ordered Cs₀.₅Rb₀.₅LiZnO₂ [No. 21]
functional: DSH
theoretical band gap: 5.74 eV

Br₄CaGe [No. 12]
functional: rVV10
volume: 31.0 Å³/atom

Cu₂InO₄Y [No. 166], 1/1 SL
functional: PET-OMat-S (machine-learned potential)
average κL at room temperature: 11.81 W/m-K
basal-plane (⊥ c) lattice thermal conductivity at room temperature: 10.87 W/m-K
c-axis lattice thermal conductivity at room temperature: 13.69 W/m-K
average κL at room temperature (isotopically pure): 11.93 W/m-K

ScSn [No. 63]
functional: DFT (LDA)
remark: without LO-TO splitting
top zone-centre optical mode: 236 cm⁻¹

ordered CdGe₀.₅Si₀.₅Bi₂ [No. 82]
functional: PET-MAD-S 1.6 (machine-learned potential)
volume: 34.3 Å³/atom

CaYAsS [R3m]
functional: DFT-PBEsol
min. optical phonon freq. at Γ (imag. as negative): 141.0 cm⁻¹
average κL at room temperature: 7.878 W/m-K
basal-plane (⊥ c) lattice thermal conductivity at room temperature: 8.663 W/m-K
c-axis lattice thermal conductivity at room temperature: 6.308 W/m-K
average κL at room temperature (isotopically pure): 7.986 W/m-K

AuGaO₂ [No. 194]
functional: DFT-PBEsol
volume: 12.0 Å³/atom

ordered ZnS₀.₆Te₀.₄ [No. 5], -3% uniaxial strain parallel to [010]
functional: DFT (r2SCAN)
E_strain: 3.269 meV/atom
axial stress under uniaxial loading (tensile positive): -1.473 GPa

Co₃Ti₂ [No. 139], in the Fe₂Co₃ lattice
functional: DFT (r2SCAN)
net magnetization: 0.55 μ_B/atom

BaCaTe2 [R3m]
functional: DFT-PBEsol
static εr: 12.2

Cu₂In [No. 63]
functional: hybrid DFT (HSE06)
remark: doubtful: it includes the strain energy of another functional's geometry
relative energy vs. the Fd3̄m polymorph: 11.84 meV/atom

Al₂GaGe₃P₃S₃ [No. 157]
functional: r2SCAN+rVV10
volume: 22.0 Å³/atom

ordered Sr₀.₅Ca₀.₅Bi₂O₄ [No. 8], biaxially strained by -1.2% in the (100) plane
functional: PET-OMAD-S+D3(BJ) (machine-learned potential)
remark: without LO-TO splitting
top zone-centre optical mode: 650 cm⁻¹

AlC₂Hf₅ [No. 187]
functional: hybrid DFT (HSE06)
density of electronic states g(E) within roughly 0.2 eV on either side of the Fermi level: 0.275 states/eV per atom

CrFePt₂ [No. 119]
functional: hybrid DFT (HSE06)
net magnetization: 0.02 μ_B/atom

Al₂Ru [No. 225]
functional: DFT (r2SCAN)
min. optical phonon freq. at Γ (imag. as negative): 259.0 cm⁻¹

AlIn3P4 [Cm]
functional: DFT (r2SCAN)
average nearest-neighbor distance around In (CN = 4): 2.543 Å
average nearest-neighbor distance around Al (CN = 4): 2.413 Å

O1-NiO₂ [No. 164], +0.8% uniaxial strain parallel to [11̄00]
functional: HSE06+D3
remark: doubtful: two programs disagree under rVV10
unit cell dimension c: 4.581 Å

HfPt2Se5Te [P3m1]
functional: HSE06+D3(BJ)
theoretical min. direct gap: 1.191 eV

BiPtTe [No. 31], +0.8% uniaxial strain parallel to [001]
functional: PET-OMAD-S (machine-learned potential)
min. optical phonon freq. at Γ (imag. as negative): 45.63 cm⁻¹

O₆SeTe [No. 148], [0001] axis strained by +2.4%, remaining dimensions unchanged
functional: DFT-PBEsol
E_strain: 5.444 meV/atom
axial stress under uniaxial loading (tensile positive): 6.760 GPa

ordered SiS₀.₅Se₁.₅ [No. 8]
functional: DFT (LDA)
electron band mass: 0.60 m_e

Co₂IrZn [No. 123]
functional: AM05
density of electronic states g(E) within roughly 0.2 eV on either side of the Fermi level: 1.651 states/eV per atom
mean Fermi speed: 1.977 10⁵ m/s
DOS spin polarization near EF: -70.67 %
highest spin magnetic moment among all atomic sites: 1.732 μB

Cd₂Na₂SnTe₄ [No. 12]
functional: DFT-PBEsol
theoretical band gap: 0.48 eV

CGe₃Sn₆ [No. 160]
functional: PET-OMAD-S (machine-learned potential)
remark: without LO-TO splitting
top zone-centre optical mode: 514 cm⁻¹

KVOBr3Cl [P1]
functional: r2SCAN+rVV10
remark: doubtful
hole conductivity effective mass (directional harmonic mean): 2.151 m_e

CrFe₃Zr₂ [No. 166]
functional: DFT-PBEsol
remark: not the ground state
density of electronic states g(E) within roughly 0.2 eV on either side of the Fermi level: 1.166 states/eV per atom
DOS spin polarization near EF: -20.82 %
shear modulus (VRH average): 62.47 GPa
modulus of elasticity (Hill average): 169.1 GPa
single-crystal elastic constant C11: 314.4 GPa
single-crystal elastic constant C12: 144.0 GPa

SiTa₅ [No. 166]
functional: hybrid DFT (HSE06)
remark: doubtful: the cells may differ in a second way, such as a distortion that only some of them made, so their differences needn't come from the stated change
min. optical phonon freq. at Γ (imag. as negative): -94.42 cm⁻¹

ordered Hf₀.₂₅Zr₀.₅Ti₀.₂₅O₂ [No. 6], biaxially strained by +1% in the (001) plane
functional: DFT-PBEsol
min. optical phonon freq. at Γ (imag. as negative): -78.49 cm⁻¹
average electronic part of the relative permittivity: 3.412
polarization-averaged long-wavelength refractive index: 1.847

Ba₂Cd₂OP₂ [No. 139]
functional: DFT-PBEsol
remark: without LO-TO splitting
top zone-centre optical mode: 366 cm⁻¹

O₈Si₃Ti [No. 47]
functional: DD-r2SCANH
theoretical min. direct gap: 3.695 eV

GeSi2 [P-3m1], -0.5% biaxial strain in the (0001) plane
functional: hybrid DFT (HSE06)
theoretical band gap: 1.07 eV